cubic MnMoTa2 [#225] was studied in DFT (PBEsol), where its formation energy from the elements equals -0.19 eV/atom.
monoclinic InAgTeSe [#7] (P1 ordering, 50% unlike pairs) was studied in HSE06 hybrid DFT, where its formation energy from the elements equals -0.47 eV/atom.
tetragonal AgTlSe [#129] was studied in rev-vdW-DF2, where its formation energy from the elements equals -0.23 eV/atom. Experimentally, AgTlSe (phase not stated) has a formation enthalpy of -75.8 kJ/mol (298 K, EMF).
tetragonal NiLiNaKO2 [#119] was studied in r2SCAN meta-GGA, where its formation energy from the elements equals -1.22 eV/atom.
tetragonal AlAg2BSe4 [#82] was studied in r2SCAN meta-GGA, where its formation energy from the elements equals -0.43 eV/atom.
rhombohedral Al6TeO12 [#148] was studied in r2SCAN meta-GGA, where its formation energy from the elements equals -2.80 eV/atom.
Within HSE06 hybrid DFT, Pt2Ni2CuRu3 [I4mm] is found to have a formation energy from the elements of 0.22 eV/atom.
Within revTPSS, tetragonal SnMgKRbTe4 [#93] (remark: doubtful: it includes the strain energy of another functional's geometry) is found to have a formation energy from the elements of -0.75 eV/atom.
Within SevenNet-l3i5 (machine-learned potential), trigonal Pt2Sn3S10 [#164] (remark: doubtful: it includes the strain energy of another functional's geometry) is found to have a formation energy from the elements of -0.35 eV/atom.
trigonal ReWS2Te2 [#164] was studied in rev-vdW-DF2, where its formation energy from the elements equals -0.28 eV/atom.
tetragonal CdCu2Sr2O2Se2 [#139] was studied in MACE-MPA-0 (machine-learned potential), where its formation energy from the elements equals -1.34 eV/atom.
Within r²SCAN+D3(BJ)+SOC, orthorhombic SnRh2Ba [#59] is found to have a formation energy from the elements of -0.46 eV/atom.
Within r2SCAN meta-GGA, hexagonal TiCuLa3S7 [#173] is found to have a formation energy from the elements of -2.05 eV/atom.
La12Pb3Al [P4/mmm] was studied in PET-MAD-S 1.6 (machine-learned potential), where its formation energy from the elements equals -0.41 eV/atom.
Within HSE06 hybrid DFT, tetragonal SnCdBeSiP4 [#82] is found to have a formation energy from the elements of -0.21 eV/atom.
orthorhombic ReWNb2Se8 [#25] was studied in HSE06 hybrid DFT (remark: doubtful: it includes the strain energy of another functional's geometry), where its formation energy from the elements equals -0.70 eV/atom.
Within DFT (PBEsol), orthorhombic Si2CP4 [#41] is found to have a formation energy from the elements of 0.33 eV/atom.
Ba2SbGeAs [P21/m] was studied in DFT (PBEsol), where its formation energy from the elements equals -0.83 eV/atom.
Within DFT-LDA, tetragonal AlCo3Mo2 [#123] (remark: doubtful: it includes the strain energy of another functional's geometry) is found to have a formation energy from the elements of -0.25 eV/atom.
hexagonal Au2Mo [#191] was studied in RPA@PBEsol (remark: doubtful: it includes the strain energy of another functional's geometry), where its formation energy from the elements equals 0.31 eV/atom.
Within optB86b-vdW, tetragonal Cd3Fe4Ge [#123] (remark: doubtful: it includes the strain energy of another functional's geometry) is found to have a formation energy from the elements of 0.28 eV/atom.
rhombohedral Al5In2P6As [#160] was studied in rMS-RPBEl (remark: doubtful: it includes the strain energy of another functional's geometry), where its formation energy from the elements equals -0.49 eV/atom.
Within PET-MAD-S 1.6 (machine-learned potential), monoclinic Ge2Te5 [#12] is found to have a formation energy from the elements of 0.01 eV/atom.
GaAl6Sb4As3 [R3m] was studied in vdW-DF-C09 (remark: doubtful: it includes the strain energy of another functional's geometry), where its formation energy from the elements equals -0.25 eV/atom.